Simulation summary

crystal & space group & system & method & remark & result \\
\hline
orthorhombic CrNiP (chromium nickel phosphide) & Pnma & (001) surface plane, film thickness 10.0 Å & DFT-PBEsol & not the ground state; doubtful & work function φ 4.40 eV \\
Cu2Al2SSe3 & C2 & Co substituting for Cu, 8.33% Co & DFT (LDA) & doubtful & theoretical width of the largest electronic gap close to E$_F$ 0.424 eV \\
cubic Y-Sc-Ir-Ni compound YScIrNi & F-43m & $\mathrm{Ni_{Ir}}^{×}$, supercell of 32 atoms & GAM & - & N(E) within ~0.4 eV of E$_F$ 0.642 states/eV per atom \\
GdCoC & P42/mmc & - & BEEF-vdW & - & N(E) within ~0.4 eV of E$_F$ 0.727 states/eV per atom; electron spin polarization in an energy window around E$_F$ 17.60 %; largest local magnetic moment (spin contribution) 6.780 μ_B \\
hexagonal La$_2$Cu$_6$P$_3$ (lanthanum copper phosphide) & P-62m & - & r2SCAN+SOC & doubtful: it includes the strain energy of another functional's geometry & E$_{form}$ -0.66 eV per atom \\
L12 Fe$_3$Ge & - & $\mathrm{Re_{Ge}}$, substitution level 1/8 & BEEF-vdW & doubtful: it includes the strain energy of another functional's geometry & energy of substitution 1.32 eV \\
tetragonal Zr-Ir-Pd compound ZrIr$_2$Pd & P4/mmm & $\mathrm{Ir_{Zr}}^{×}$, supercell of 32 atoms & r2SCAN+SOC & - & N(E) within ~0.4 eV of E$_F$ 0.808 states/eV per atom \\
Fe4Pt2Pd2Ni & C2/m & (100) surface, 16.1 Å film & DFT-HSE06 & - & work function φ 4.34 eV \\
orthorhombic Ag$_3$PSe$_4$ & Pmn2$_1$ & $\mathrm{Te_{Ag}}$ (site 1 of 2), substitution level 1/12 & MS-PBEl & doubtful: it includes the strain energy of another functional's geometry & energy of substitution 0.82 eV \\
YGaSe2 & R-3m & (11-20) surface, 6.0 Å film & DFT-PBEsol & - & valence band maximum below the vacuum level 3.86 eV \\
ZrSn$_2$Se$_6$ (zirconium tin selenide) & - & ultrathin sheet & DFT (LDA) & - & valence band maximum below the vacuum level 6.27 eV \\
Y2Ta2C3 & P-1 & neutral C vacancy (next to 3 Ta and 3 Y), 35-atom cell, from the pure elements & DFT-PBEsol & - & formation enthalpy 2.25 eV \\